DFT results

Experimentally, SnCl2 (Pnma) has a density of 3.952 g/cm³ (298 K, solidified from melt, specific gravity 25/4 C) and a cohesive energy of 870.6 kJ/mol, or 3.008 eV per atom (atomisation enthalpy at 298 K).
Task: estimate the r2SCAN+rVV10 result for SnCl2 [I-4].
Answer: ρ 2.90 g/cm^3 and cohesive energy 3.17 eV atom⁻¹